Formula, Space group, Functional, Bulk modulus [GPa]
MgAuZn, Cmcm, r²SCAN, 85
triclinic C₂₄H₁₈BrCo₂KO₈, "P1̄, No. 2", r2SCAN+rVV10, 18